First-principles data

CaMn3V4O12 (space group Im-3), S substituting for O, 1 in 24 / DFT-PBEsol / density of states within about 0.4 eV of the Fermi level: 0.503 states/eV per atom / spin polarisation near the Fermi level: 46.04 % / net spin moment of the cell: 37.49 μB / largest spin moment on one atom: 3.679 μB
WSTe (space group F$\bar{4}$3m, No. 216), Br incorporated on the S sublattice (BrS), substitution level 1/16 / DFT-PBEsol / density of states within about 0.4 eV of the Fermi level: 0.624 states/eV per atom
B2 ruthenium monoaluminide (space group Pm$\bar{3}$m, No. 221), W incorporated on the Ru sublattice (WRu), substitution level 1/32 / optB88-vdW / density of states within about 0.4 eV of the Fermi level: 0.715 states/eV per atom
lanthanum indium chloride (La$_4$InCl$_5$) (space group P$\bar{1}$, No. 2), Se incorporated on the Cl sublattice (SeCl) (site 2 of 3), substitution level 1/20 / HISS / density of states within about 0.4 eV of the Fermi level: 0.299 states/eV per atom
intermetallic HfMn (space group Fd$\bar{3}$m, No. 227), Y incorporated on the Hf sublattice (YHf), substitution level 1/12 / r2SCAN+rVV10 (remark: doubtful: the run may have ended in a false, metastable or unconverged electronic or spin state) / density of states within about 0.4 eV of the Fermi level: 0.958 states/eV per atom / spin polarisation near the Fermi level: -41.75 % / net spin moment of the cell: 28.02 μB / largest spin moment on one atom: 3.404 μB
palladium tin fluoride (PdSnF$_6$) (space group R$\bar{3}$, No. 148), In incorporated on the Sn sublattice (InSn), substitution level 1/4 / DFT-r2SCAN / density of states within about 0.4 eV of the Fermi level: 0.430 states/eV per atom
copper bismuth sulfide (Cu$_3$BiS$_4$) (space group I$\bar{4}$2m, No. 121) / AM05 / density of states within about 0.4 eV of the Fermi level: 0.580 states/eV per atom
ZrInSeS (space group R3m, No. 160), W incorporated on the Zr sublattice (WZr), substitution level 1/7 / DFT-HSE06 (remark: doubtful: the cells may differ in a second way, such as a distortion that only some of them made, so their differences needn't come from the stated change) / density of states within about 0.4 eV of the Fermi level: 0.254 states/eV per atom
sudovikovite (platinum(IV) selenide), Te incorporated on the Pt sublattice (TePt), substitution level 1/9 / r2SCAN+rVV10 / density of states within about 0.4 eV of the Fermi level: 0.209 states/eV per atom
BaYB12 (space group P4/mmm) / WC / density of states within about 0.4 eV of the Fermi level: 0.070 states/eV per atom
intermetallic Ba$_2$AgCu (space group P$\bar{1}$, No. 2), neutral missing Ag atom (VAg), 32-atom supercell / DFT-r2SCAN / density of states within about 0.4 eV of the Fermi level: 0.750 states/eV per atom
intermetallic Cu$_3$Zn (space group I4/mmm, No. 139), Ga incorporated on the Zn sublattice (GaZn), substitution level 1/9 / r2SCAN+D3(BJ)-ATM / density of states within about 0.4 eV of the Fermi level: 0.272 states/eV per atom